| Crystal | Symmetry | Method | d<sub>min</sub>(Br–first shell) [angstrom] | Longest Br bond length in the first coordination shell [angstrom] |
|---|---|---|---|---|
| Br5 Ca4 Sb1 | #12 | HSE06 | 2.913 | 3.142 |